Calculated properties

| compound | theory | result |
|---|---|---|
| H\|Si1Ge2Si1\|NC at −2% strain with 10.5×10¹² electrons per cm² | r²SCAN | Stark shift of the band gap -50 meV; gate voltage Vg 2.09 V; capacitance-equivalent thickness (CET) 1.70 nm |
| H\|Ge2\|CN at +3% strain with 14.5×10¹² holes per cm² | VASP (PBE, rigid bands) | Stark shift of the band gap -44 meV; gate voltage Vg -1.22 V |
| H\|Ge1Si1\|H at −3% strain with 21×10¹² holes per cm² | VASP (PBE, rigid bands) | Stark shift of the band gap 62 meV; gate voltage Vg -1.13 V; capacitance-equivalent thickness (CET) 1.67 nm |
| CCH\|Si1Ge4Si1\|H at +0.5% strain with 4×10¹² holes per cm² | Our DFT code (LDA, charged gate) | Stark shift of the band gap -56 meV; gate voltage Vg 0.987 V; capacitance-equivalent thickness (CET) 2.22 nm |
| CH3\|Ge1Si1\|H at +0.9% strain with 16.5×10¹² holes per cm² | VASP (PBE, rigid bands) | Stark shift of the band gap 36 meV |
| Br/Si2Ge1/Br slab with a sheet electron concentration of 6×10¹² cm⁻² | Our DFT code (LDA, rigid bands) | Stark shift of the band gap -95 meV |
| H/Ge2Si1/H (strain ε = −1%, electron density ns = 1.5×10¹³ cm⁻²) | Our DFT code (LDA, rigid bands) | Stark shift of the band gap 26 meV; gate voltage Vg 2.02 V; capacitance-equivalent thickness (CET) 1.68 nm |
| H\|Si2\|CH3 at +0.5% strain with 8×10¹² electrons per cm² | Our DFT code (LDA, rigid bands) | Stark shift of the band gap -9 meV; gate voltage Vg 1.33 V; capacitance-equivalent thickness (CET) 1.72 nm |
| H\|Ge3\|H at +2.8% strain with 4×10¹² holes per cm² | VASP (PBE, rigid bands) | Stark shift of the band gap -16 meV; gate voltage Vg -0.297 V |
| H\|Ge5\|F at −2.5% strain with 6×10¹² holes per cm² | Quantum ESPRESSO (PBE, charged gate) | Stark shift of the band gap -65 meV |
| Br\|Ge2\|H at −2.2% strain with 15×10¹² electrons per cm² | Our DFT code (LDA, rigid bands) | Stark shift of the band gap 26 meV |
| CN/Si1Ge1/Br under 2% tensile strain with an electron density of 2.5×10¹³ cm⁻² | Our DFT code (LDA, charged gate) | Stark shift of the band gap -35 meV |
| H\|Ge4\|H with 5×10¹² electrons per cm² | r²SCAN | Stark shift of the band gap -35 meV; gate voltage Vg 1.28 V; capacitance-equivalent thickness (CET) 2.23 nm |
| Br\|Si3\|H with 25×10¹² holes per cm² | r²SCAN | Stark shift of the band gap 31 meV; capacitance-equivalent thickness (CET) 1.38 nm |